monoclinic Ga2O3, K_Ga defect, charge +1, spin 3/2, on the Ga site with 4 O at a mean 1.84 Å, about C1 symmetry, nucleus: O with 3 Ga at 1.86 to 2.05 Å, 5.41 Å from the atom with the most spin | HSE06 (remark: a lower, rearranged state exists) | spin-up minus spin-down p occupation in the atom's PAW sphere: 0.180 electrons
phosphorus diffusion in bulk face-centered cubic rhodium | r2SCAN (remark: this method missed its lab check) | migration energy of the substitutional phosphorus–rhodium vacancy complex: 0.74 eV | migration barrier of the P interstitial or interstitialcy: 2.13 eV
diamond (C), nearest-neighbor Mg_C–Sn_C pair, charge -1, spin 1/2, about C1 symmetry, nucleus: C with 4 C at 1.45 to 1.65 Å and 1 Mg at 1.84 Å, 3.07 Å from the atom with the most spin | r²SCAN on HSE06 geometries | Voronoi spin population of the atom: 0.009 electrons
amorphous InGaZnO_x (In/Ga/Zn molar ratio 1/4/1), O atom (bonded to 3 Ga; 2.91 Å from the defect) at an O vacancy with one H 2.5 Å away (charge +1; as H on metal; the missing O was bonded to 3 Ga; the metals nearest to the vacant site are Ga at 1.8 Å, Ga at 2.2 Å, Ga at 2.3 Å, Zn at 2.8 Å and Ga at 3.1 Å) | LAK on r²SCAN geometries (remark: such values missed their lab check; a learned potential made the glass) | ¹⁷O quadrupolar coupling constant C_Q: 4.85 MHz
F_O in a-InGaZnO4 (cooling rate 270 K/ps), mean over sites, Fermi level at the conduction band minimum, against ½F2 and ½O2 | HSE06 (relaxed in HSE06) (remark: a learned potential made the glass; not checked against measurements; some of its traps are shallow in r2SCAN, and may ionise in a larger cell) | formation energy at charge -1: 0.36 eV
SiO2 on Si0.5Ge0.5(001) strained to Si, Si dangling bond (backed by two Si and one Ge, a centre of the Pb family) near the interface, 0.9 Å into the Si0.5Ge0.5 from interface 1, total charge 0, reaction: Si• + HCl → Si-Cl + H | HISS (remark: one path at one site in one model; a route with other bond changes is lower; the released atom ends up bonded, not free; not checked against measurements) | Ea (forward): 0.76 eV
bare Re(0001) slab, C atom (in C3H9Si; bonded to 3 H and Si, and to Re of the surface) of the adsorbed product of the step SiMe3(NMe2) → SiMe3* + NMe2*, coverage 0.95 per nm² | r²SCAN ΔSCF on r²SCAN+rVV10 geometries (remark: its lab check passed, but had no case like this; the product may have lower forms) | binding energy of the C 1s photoemission line (zero at the Fermi level, calibrated using one measured line): 283.70 eV
thermal ALD of Mo on Mo(111) from MoH2Cp2, then O2, then H2, doses: 10 Pa for 2 s then 100 Pa for 10 s then 100 Pa for 10 s, with 5 s purges | a mean-field microkinetic model on RPBE//rev-vdW-DF2 (worse than guessing on published processes) (remark: this model missed its lab check; the precursor already loosens a ligand as it lands; the model has no sink for the precursor's carbon, so any that stays limits growth; saturation is unsure, as dense layers rebuild the surface; etching; that may be false, as this functional puts deposition too far uphill; etching may be this functional's error) | net number of Mo atoms deposited per unit area per cycle at 400 °C: -2.4 atoms/nm²
monoclinic ZrO2 (P21/c), nearest-neighbor Ca_Zr–N_O pair, charge +2, spin 1/2, on the O site with 3 Zr at a mean 2.09 Å, about C1 symmetry, nucleus: O with 4 Zr at 2.11 to 2.29 Å, 2.56 Å from the atom with the most spin | PBEsol on HSE06 geometries | isotropic part of the ¹⁷O hyperfine tensor: -8.74 MHz | axial component of the ¹⁷O hyperfine tensor, (A∥ − A_iso)/2: -3.13 MHz | ¹⁷O quadrupolar coupling constant CQ: -0.88 MHz | Voronoi spin population of the atom: 0.019 electrons
Ru(0001)/a-SiO2/Ru(0001) stack with 1.1 extra O atoms per nm², O atom (bonded to 1 Si at 1.62 Å and 1 Ru at 1.98 Å with an angle of 117°; 3.2 Å from the defect's centre; 1.9 Å into the amorphous SiO2 from the electrode's outer plane) at Si on Ru's site (in the electrode's outer plane) in a stack | r2SCAN (remark: one small model of the interface) | ground-state net Bader charge on the oxygen atom: -1.39 e | on-site electron population difference, core-hole state minus ground state, in bands within ~1 eV of EF: -0.04
AlN (wurtzite), Mg content 8.33% and Zr content 8.33% of cation sites, (0001) film at -2% biaxial strain, one quasi-random Al40Mg4Zr4N48 cell, uniform polarization reversal through the layered hexagonal structure | r2SCAN (remark: not checked against measurements) | polarization reversal barrier: 475.3 meV per formula unit | energy of the polarization-reversed state with respect to the starting state, for a fixed dopant arrangement: 5.8 meV per formula unit | c-axis spontaneous polarization, half the polarization change on switching: 134.5 μC/cm²
the aqueous cleavage of the Si-O bond of SiH(CH3)2-OSiH3 (a cluster model of a silylated oxide or low-k film) by HF, 3 further explicit waters, etchant at 1 mol/L, associative path | ωB97M-V/SMD//B3LYP-D4 (remark: this method missed its lab check; the change with temperature is unreliable) | Gibbs free energy barrier at 80 °C (largest rise from the reactants or any preceding minimum): 96.4 kJ/mol | base-10 logarithm of the per-bond Eyring rate in s⁻¹ at 80 °C and an etchant concentration of 1 mol L⁻¹: -1.4
the gas-phase protolysis Si(CH3)2(N(CH3)2)(OH) + H2O → Si(CH3)(N(CH3)2)(OH)2 + CH4 | PW6B95-D3(BJ)//ωB97X-D3(BJ) (remark: the same calculation in ωB97M-V missed its lab check on activation energies) | enthalpy barrier at 298 K with respect to the free reactants on the singlet potential energy surface: 169.1 kJ/mol
amorphous Ga-Zn oxide (Ga:Zn = 1:5), O atom (bonded to 1 Ga and 2 Zn; 3.84 Å from the defect) at interstitial H (charge -1; as H on metal; nearest metals Zn at 1.7 Å, Zn at 1.8 Å, Zn at 2.8 Å, Zn at 3.3 Å and Zn at 3.4 Å) | HSE06 on r²SCAN geometries (remark: such values missed their lab check; a learned potential made the glass; usually not the lowest form at this charge) | ¹⁷O quadrupolar coupling constant C_Q: 5.29 MHz
interfacial N dangling bond backed by two Si and one Ga, with F added, in Si3N4 on the polar faces of Al0.25Ga0.75N, 1.3 Å into the amorphous Si3N4 from interface 1, the metal face, (0001), of Al0.25Ga0.75N against Si3N4 | TASK (remark: one site in one model; shallow levels aren't counted; a lower structure may be missing; the passivant doesn't stay bonded at the defect; the defect moves or rebonds away from this site) | stable defect charge at EF − EV = 0, with EV that of Al0.25Ga0.75N: -1 e | q (EF at Al0.25Ga0.75N CBM): -2 e
amorphous gallium zinc oxide with an atomic Ga:Zn ratio of 1:1, Zn atom (bonded to 4 O; 3.42 Å from the defect) at an O vacancy holding two H (charge 0; as two H on metals; the missing O was bonded to 1 Ga and 2 Zn; nearest metals Ga at 1.8 Å, Zn at 2.0 Å, Zn at 2.1 Å, Zn at 2.8 Å and Zn at 3.7 Å) | r2SCAN (remark: not checked against measurements; a learned potential made the glass; with the core hole its sign may differ) | initial-state Zn 1s core-level binding energy shift relative to the Zn average in the defect-free film: -0.16 eV | initial-state Zn 1s core-level binding energy shift relative to the same atom in the defect-free structure: 0.03 eV